DFT results

Cd3HgSb4As4 [R3m] | r2SCAN-L (remark: doubtful: it includes the strain energy of another functional's geometry) | E_f 0.12 eV/atom
YAt3 [Cmcm] | r2SCAN+rVV10 (remark: doubtful: it includes the strain energy of another functional's geometry) | E_f -1.59 eV/atom
scandium zirconium nitride (Sc2ZrN3) [I4/mmm] | vdW-DF-C09 (remark: doubtful: it includes the strain energy of another functional's geometry) | E_f -2.44 eV/atom
ordered CaBr3.5Cl0.5 [P1] | PET-MAD-S 1.6 (machine-learned potential) | E_f -1.51 eV/atom
In3Al2P4Sb [R3m] | PET-MAD-S 1.6 (machine-learned potential) | E_f -0.39 eV/atom
beryllium tin antimonide (BeSnSb2) [I-42d] | PET-OMAD-S (machine-learned potential) | E_f 0.03 eV/atom
VTiMo2Te8 [Pmm2] | r2SCAN+rVV10 | E_f -0.39 eV/atom
Pb5S2Se3 [I4/mmm] | AM05 | E_f -0.52 eV/atom
hafnium nickel silicide (HfNiSi) [P4/nmm] | HSE06 hybrid DFT | E_f -0.87 eV/atom
Ga3Al2N2P3 [R3m] | SevenNet-l3i5 (machine-learned potential) | E_f -0.33 eV/atom
LaZnPb [P63mc] | DFT (PBEsol) | E_f -0.45 eV/atom
Rb4PdPtH4 [Cmmm] | optB88-vdW | E_f -0.34 eV/atom
B3GaP4 [P3m1] | r2SCAN meta-GGA | E_f -0.27 eV/atom
InAlP2 [Pmmn] | optB86b-vdW (remark: doubtful: it includes the strain energy of another functional's geometry) | E_f -0.18 eV/atom
ordered Zr0.5Ti0.5Si [P21/m] | MS-PBEl | E_f -0.78 eV/atom
ordered In0.4Al0.6As [R-3m] | MACE-MPA-0 (machine-learned potential) | E_f -0.14 eV/atom